Calculations on SrKRbH4 (space group I4mm) with HSE06 yield a theoretical smallest valence-to-conduction band separation at the same k-point of 4.15 eV and a theoretical SOC-corrected band gap of 4.06 eV.

Calculations on Cs2IrOCl5 (space group Cmcm) with r²SCAN+rVV10 yield a theoretical smallest valence-to-conduction band separation at the same k-point of 1.62 eV and a theoretical SOC-corrected band gap of 1.52 eV.

With HSE06, we obtain for Cs3CmSb2O6 (space group P-3m1) a theoretical smallest valence-to-conduction band separation at the same k-point of 3.72 eV and a theoretical SOC-corrected band gap of 3.30 eV.

With HSE06, we obtain for GaLuO3 (space group P6_3/mmc) a theoretical smallest valence-to-conduction band separation at the same k-point of 4.56 eV and a theoretical SOC-corrected band gap of 4.17 eV.

Calculations on HgTlRbCl6 (space group P312) with r²SCAN+rVV10 yield a theoretical smallest valence-to-conduction band separation at the same k-point of 2.50 eV and a theoretical SOC-corrected band gap of 2.43 eV.

With HSE06, we obtain for Na2RuO6H6 (space group P-3) a theoretical smallest valence-to-conduction band separation at the same k-point of 2.30 eV.

With HSE06, we obtain for Ti3Bi2La2O12 (space group I4/mmm) a theoretical smallest valence-to-conduction band separation at the same k-point of 3.84 eV, a theoretical SOC-corrected band gap of 3.59 eV and a theoretical direct band gap with SOC of 3.76 eV.

Calculations on Mn2P3O10 (space group P-1) with HSE06 yield a theoretical smallest valence-to-conduction band separation at the same k-point of 2.56 eV.

With HSE06, we obtain for C14H8CuF4N4O4 (space group P-1) a theoretical smallest valence-to-conduction band separation at the same k-point of 3.76 eV.

Calculations on Mg2Si2AsP3 (space group C2) with HSE06 yield a theoretical smallest valence-to-conduction band separation at the same k-point of 1.93 eV and a theoretical SOC-corrected band gap of 1.92 eV.

With HSE06, we obtain for cubic perovskite HgCsCl3 a theoretical smallest valence-to-conduction band separation at the same k-point of 2.02 eV, a theoretical SOC-corrected band gap of 0.45 eV and a theoretical direct band gap with SOC of 1.95 eV.

Calculations on C12H13NOS (space group P21) with HSE06 yield a theoretical smallest valence-to-conduction band separation at the same k-point of 3.83 eV and a theoretical SOC-corrected band gap of 3.83 eV.

Calculations on ScRb2F5 (space group C2/m) with HSE06 yield a theoretical smallest valence-to-conduction band separation at the same k-point of 9.25 eV and a theoretical SOC-corrected band gap of 9.21 eV.

Calculations on K3Cd2PdF9 (space group P-3m1) with HSE06 yield a theoretical smallest valence-to-conduction band separation at the same k-point of 3.82 eV.

With HSE06, we obtain for Pu3PbK3S8 (space group R-3m) a theoretical smallest valence-to-conduction band separation at the same k-point of 0.58 eV.

Calculations on beta-BeLi2SiO4 with GW (G0W0 from r²SCAN) yield a theoretical smallest valence-to-conduction band separation at the same k-point of 10.08 eV, a QP renormalization factor Z_VBM of 0.82 and a quasiparticle weight at the conduction band minimum of 0.87.

Calculations on Na2LiIrO4 (space group P2/m) with HSE06 yield a theoretical smallest valence-to-conduction band separation at the same k-point of 2.42 eV.

With HSE06, we obtain for Mn2SrK3Cl9 (space group P-3m1) a theoretical smallest valence-to-conduction band separation at the same k-point of 5.43 eV.

With r²SCAN+rVV10, we obtain for HoK3Br6 (space group P2_1/c) (remark: 4f levels left out) a theoretical smallest valence-to-conduction band separation at the same k-point of 5.20 eV.

Calculations on LiCoFeO4 (space group Imma) with r²SCAN+U yield a theoretical smallest valence-to-conduction band separation at the same k-point of 1.71 eV.

With HSE06, we obtain for C12H14BiBr5N2 (space group P2_1) a theoretical smallest valence-to-conduction band separation at the same k-point of 2.27 eV, a theoretical SOC-corrected band gap of 1.83 eV and a theoretical direct band gap with SOC of 1.83 eV.

With HSE06, we obtain for Cs2Mo2O5(HAsO4)2·H2O (space group P-1) a theoretical smallest valence-to-conduction band separation at the same k-point of 5.01 eV and a theoretical SOC-corrected band gap of 5.00 eV.

Calculations on RbPb2Ta3O10 (space group P4/mmm) with HSE06 yield a theoretical smallest valence-to-conduction band separation at the same k-point of 4.11 eV, a theoretical SOC-corrected band gap of 3.13 eV and a theoretical direct band gap with SOC of 4.08 eV.

With r²SCAN+rVV10, we obtain for CuNH3Cl (space group I2_13) a theoretical smallest valence-to-conduction band separation at the same k-point of 3.17 eV.

Calculations on RbCsGeO3 (space group C2/m) with HSE06 yield a theoretical smallest valence-to-conduction band separation at the same k-point of 5.11 eV and a theoretical SOC-corrected band gap of 5.09 eV.

Calculations on TlMoCl6 (space group R-3m) with HSE06 yield a theoretical smallest valence-to-conduction band separation at the same k-point of 1.17 eV.

With HSE06, we obtain for LiRb2PS4 (space group Fddd) a theoretical smallest valence-to-conduction band separation at the same k-point of 3.89 eV and a theoretical SOC-corrected band gap of 3.84 eV.

With HSE06, we obtain for CaSr2Cs3F9 (space group P-3m1) a theoretical smallest valence-to-conduction band separation at the same k-point of 8.70 eV and a theoretical SOC-corrected band gap of 8.65 eV.

With HSE06, we obtain for BeHg3Te4 (space group I-42m) a theoretical smallest valence-to-conduction band separation at the same k-point of 0.86 eV, a theoretical SOC-corrected band gap of 0.56 eV and a theoretical direct band gap with SOC of 0.56 eV.

Calculations on CaAl2P2 (space group P63/mmc) with HSE06 yield a theoretical smallest valence-to-conduction band separation at the same k-point of 2.46 eV and a theoretical SOC-corrected band gap of 0.85 eV.

With HSE06, we obtain for CrTeI (space group P3m1) a theoretical smallest valence-to-conduction band separation at the same k-point of 1.68 eV and a theoretical SOC-corrected band gap of 0.64 eV.

Calculations on MoCs2Cl4F2 (space group C2/m) with r²SCAN+U+rVV10 yield a theoretical smallest valence-to-conduction band separation at the same k-point of 1.76 eV.